Computed values

| Compound | Space group | System | Theory | Calculated energy band gap [eV] | measured |
|---|---|---|---|---|---|
| orthorhombic ordered BeSe₀.₅S₀.₅ | Imma, orthorhombic | - | DD-r2SCANH | 4.8 | - |
| orthorhombic Ag₂Y₂Ba₂S₄TeSe | Amm2, orthorhombic | - | HSE06 | 1.9 | - |
| ZnIn2HfO6 | R3 | - | PBEsol | 2.0 | - |
| trigonal Y₃SbBi₂ | P3̄m1, trigonal | - | HSE03+SOC | 0.0 | - |
| hexagonal ordered Mg₀.₅Zn₀.₅O | P6̄m2, hexagonal | at 8 GPa | Hartree-Fock | 11.9 | Mg0.5Zn0.5O (alloy): band gap 4.5 eV (film, metastable solid solution) |
| tetragonal scandium hafnium zinc nitride Sc₂HfZnN | P4/mmm, tetragonal | - | LDA | 0.0 | - |
| KNaAu2Te2 | Amm2 | - | LDA (VWN) | 1.4 | - |
| tetragonal Cd₂SiS₄ | I4̄2m, tetragonal | - | r2SCANh | 3.2 | - |
| monoclinic SiC₃O₈ | C2, monoclinic | - | DD-PBE0 | 11.3 | - |
| tetragonal Au-Cu-In compound AuCuIn₄ | P4/mmm, tetragonal | - | HSE06 | 0.0 | - |
| NaInS2 | P-3m1 | - | LDA | 1.9 | NaInS2 (R-3m): band gap 2.3 eV |
| orthorhombic magnesium cadmium telluride MgCd₂Te₃ | Cmc2₁, orthorhombic | -2.25% uniaxial strain along [001] | HSE06 | 2.1 | - |
| monoclinic barium calcium tin fluoride BaCaSnF₈ | Cm, monoclinic | - | PBEsol | 4.5 | - |
| monoclinic iron chromium sulfide FeCr₂S₄ | C2/m, monoclinic | at 3 GPa | HSE03 | 0.0 | - |
| tetragonal Zr-Ti-Ni compound ZrTiNi | P4/nmm, tetragonal | - | PBEsol | 0.0 | - |
| orthorhombic ordered Nb₀.₅Ta₀.₅ | Cmmm, orthorhombic | on the lattice of NbMo | HSE06 | 0.0 | - |